Within r2SCAN meta-GGA, the C11b MoSi2(110) / about 5 Å of melt-quenched TaN / C11b MoSi2(110) junction (small samples, N = 3, lowest-energy one taken, film stack named from the bottom layer upward, close-packed directions parallel) (remark: a learned potential made the glass) is found to have an average Bader charge per Ta atom in the interlayer of 1.78 e and an average Bader charge per N atom in the interlayer of -1.65 e.
the fcc Ir(111) / about 10 Å of melt-quenched Ta2N / fcc Ir(111) junction (the lowest in energy of 3 small samples, listed from the bottom up, close-packed rows parallel, the two leads twinned) was studied in r2SCAN meta-GGA (remark: a learned potential made the glass), where its average Bader charge per Ta atom in the interlayer equals 1.13 e and its average Bader charge per N atom in the interlayer equals -1.71 e.